DFT results

We ran DFT-r2SCAN on Ga2Ni3Te2 in R-3m and found that its occupied Te 5s band centre relative to E_F is -11.87 eV, its Te 5p orbital occupancy per atom is 4.1 and its occupied Te 5p band centre relative to E_F is -3.66 eV. We ran r2SCAN+rVV10 on Bi3SeTe2 in P-3m1 and found that its occupied Te 5p band centre relative to E_F is -2.92 eV, its Se 4p orbital occupancy per atom is 4.6 and its occupied Se 4p band centre relative to E_F is -3.21 eV. When GdNi4As2 in P42/mnm is calculated with DFT-r2SCAN, the occupied As 4s band centre relative to E_F is -12.37 eV, the As 4p orbital occupancy per atom is 3.8 and the occupied As 4p band centre relative to E_F is -4.66 eV. When CuLa2Te4 in P21/m is calculated with r2SCAN+rVV10, the occupied Te 5s band centre relative to E_F is -11.57 eV, the Te 5p orbital occupancy per atom is 4.5 and the occupied Te 5p band centre relative to E_F is -3.20 eV. We ran r2SCAN+rVV10 on Bi3SeY4 in Cmmm and found that its occupied Se 4p band centre relative to E_F is -4.81 eV. When BaP2Pd2Y in P-3m1 is calculated with DFT-r2SCAN, the occupied P 3p band centre relative to E_F is -2.97 eV. When CuNaSe4U in P21/m is calculated with DFT-r2SCAN, the occupied Se 4p band centre relative to E_F is -2.70 eV. We ran r2SCAN+rVV10 on As2Sb3SeY6 in C2/m and found that its occupied As 4s band centre relative to E_F is -11.10 eV, its As 4p orbital occupancy per atom is 4.0, its occupied As 4p band centre relative to E_F is -3.01 eV, its Se 4p orbital occupancy per atom is 4.7 and its occupied Se 4p band centre relative to E_F is -4.70 eV. We ran DFT-r2SCAN on C2Hf4PSb in P-6m2 and found that its occupied Sb 5p band centre relative to E_F is -3.74 eV, its P 3p orbital occupancy per atom is 3.8 and its occupied P 3p band centre relative to E_F is -3.29 eV. We ran r2SCAN+rVV10 on Ba2AgPuS5 in Cmc21 and found that its occupied Pu 5f band centre relative to E_F is -1.32 eV, its S 3p orbital occupancy per atom is 4.9 and its occupied S 3p band centre relative to E_F is -1.89 eV. We ran DFT-r2SCAN on CMn2PSc in Cmcm and found that its occupied P 3p band centre relative to E_F is -4.98 eV. When Se4Yb2Zn in Fd-3m is calculated with r2SCAN+rVV10, the occupied Se 4p band centre relative to E_F is -1.87 eV. When Ag3InCl7 in Cm is calculated with r2SCAN+rVV10, the occupied Cl 3p band centre relative to E_F is -2.80 eV. When CaY2GeC in P4/mmm is calculated with DFT-r2SCAN, the occupied C 2p band centre relative to E_F is -1.70 eV. We ran r2SCAN+rVV10 on S8Sb3Ti in R-3m and found that its occupied S 3p band centre relative to E_F is -3.18 eV. We ran DFT-r2SCAN on Bi2S6Ta3 in P63/mcm and found that its occupied S 3p band centre relative to E_F is -3.89 eV. We ran r2SCAN+rVV10 on Sb2SeY3 in Immm and found that its occupied Se 4p band centre relative to E_F is -4.80 eV. When Cs3Pb2Br9 in P-3m1 is calculated with r2SCAN+rVV10, the occupied Br 4p band centre relative to E_F is -2.09 eV. When Cr4InMgSe8 in F-43m is calculated with DFT-r2SCAN, the occupied Se 4p band centre relative to E_F is -3.87 eV. When CuGeMg2Se4 in I-42m is calculated with r2SCAN+rVV10, the occupied Se 4p band centre relative to E_F is -3.74 eV. We ran DFT-r2SCAN on As4AuCu3La2 in P-4m2 and found that its occupied Au 5d band centre relative to E_F is -5.56 eV, its As 4s orbital occupancy per atom is 1.6, its occupied As 4s band centre relative to E_F is -11.73 eV, its As 4p orbital occupancy per atom is 3.9 and its occupied As 4p band centre relative to E_F is -4.04 eV. When InSeSn in I4/mmm is calculated with r2SCAN+rVV10, the occupied Sn 5p band centre relative to E_F is -3.27 eV, the Se 4p orbital occupancy per atom is 4.5 and the occupied Se 4p band centre relative to E_F is -3.47 eV. We ran DFT-r2SCAN on Pd4TlSb2As in Imm2 and found that its occupied As 4p band centre relative to E_F is -3.92 eV. We ran DFT-r2SCAN on Cr5P3U in P21/m and found that its occupied P 3p band centre relative to E_F is -4.83 eV. When BaLa5P6 in C2/m is calculated with r2SCAN+rVV10, the occupied P 3p band centre relative to E_F is -1.05 eV. We ran DFT-r2SCAN on Cr3Cu2S8Ta in Pm and found that its occupied S 3p band centre relative to E_F is -3.85 eV. When Ce3K3MnS8 in R-3m is calculated with r2SCAN+rVV10, the occupied Mn 3d band centre relative to E_F is -2.78 eV, the S 3p orbital occupancy per atom is 4.8 and the occupied S 3p band centre relative to E_F is -2.45 eV. When CHfSbZr in P-3m1 is calculated with DFT-r2SCAN, the occupied Sb 5s band centre relative to E_F is -9.95 eV, the Sb 5p orbital occupancy per atom is 3.5 and the occupied Sb 5p band centre relative to E_F is -3.44 eV. We ran r2SCAN+rVV10 on AsGeLa2 in Cmcm and found that its occupied Ge 4p band centre relative to E_F is -2.29 eV, its As 4s orbital occupancy per atom is 1.5, its occupied As 4s band centre relative to E_F is -10.18 eV, its As 4p orbital occupancy per atom is 3.7 and its occupied As 4p band centre relative to E_F is -2.26 eV. We ran r2SCAN+rVV10 on Ag3Br6I2Th in C2/m and found that its occupied I 5p band centre relative to E_F is -1.79 eV, its Br 4p orbital occupancy per atom is 5.3 and its occupied Br 4p band centre relative to E_F is -2.58 eV. We ran r2SCAN+rVV10 on La5SbTe4 in I4/mmm and found that its occupied Sb 5p band centre relative to E_F is -2.49 eV, its Te 5s orbital occupancy per atom is 1.6, its occupied Te 5s band centre relative to E_F is -12.24 eV, its Te 5p orbital occupancy per atom is 4.4 and its occupied Te 5p band centre relative to E_F is -4.00 eV. We ran DFT-r2SCAN on C2SbTeZr4 in P-6m2 and found that its occupied Sb 5p band centre relative to E_F is -3.09 eV, its Te 5s orbital occupancy per atom is 1.7, its occupied Te 5s band centre relative to E_F is -12.40 eV, its Te 5p orbital occupancy per atom is 4.4 and its occupied Te 5p band centre relative to E_F is -4.07 eV.